First-principles data

rVV10 run on BiSb5Se3Te6 (space group Cm), freestanding sheet, 2 layers finished: calculated electronic band gap = 0.38 eV
r2SCAN+rVV10 run on 1T-SnSe2, freestanding sheet, 4 layers finished: calculated minimum direct band gap = 1.131 eV [lab value: bulk SnSe2 (CdI2 type (C6), P-3m1): smallest direct gap = 1.62 eV (direct transition, optical absorption)]
rSCAN run on fluorite-type PtAl2, (110) slab, 12.6 Å film (remark: doubtful: it includes the strain energy of another functional's geometry) finished: surface energy = 1.41 J/m²
PBEsol run on GeSi2C2Sn (space group P3m1), neutral C vacancy (next to 4 Si), 24-atom cell finished: DOS near EF (about ±0.4 eV) = 0.223 states/eV per atom
PBEsol run on B2 WMo, (110) slab, 13.3 Å film finished: work function Φ = 4.78 eV
PBEsol run on SrLi4CTe (space group R3m), (11-20) slab, 10.6 Å film (remark: doubtful: it includes the strain energy of another functional's geometry) finished: surface energy = 0.30 J/m²
PBE run on In2Ga4PSb3As2 (space group Pm) finished: volume per atom = 28.2 A^3/atom
r2SCAN+rVV10 run on As4S3Se3 (space group Cm), sheet, 1 layer (remark: doubtful) finished: ionisation energy = 5.39 eV